DFT (PBEsol) gives NbO₁₀TaV₂ (Pm) (+2.4% biaxial strain in the (100) plane, other dimensions held) a lowest zone-center optical phonon frequency (negative if imaginary) of -54.15 1/cm, a mean clamped-ion dielectric constant of 5.611 and a zero-frequency electronic refractive index (directional average) of 2.369.
DFT (PBEsol) predicts that rutile TiO2 (P42/mnm) (+2% uniaxial strain along [100], other dimensions held) has an E_strain of 3.152 meV atom⁻¹ and a uniaxial stress (+ tensile, − compressive) of 5.382 GPa.
DFT (PBE) predicts that Au4In3Sn (Pmm2) (-2.4% uniaxial strain along [001]) has a density of electronic states g(E) within roughly 0.2 eV on either side of the Fermi level of 0.325 states/eV per atom and a uniaxial stress (+ tensile, − compressive) of -1.076 GPa.
SevenNet-l3i5 (machine-learned potential) gives Eu₂STe (P4/mmm) a lowest zone-center optical phonon frequency (negative if imaginary) of 27.02 1/cm.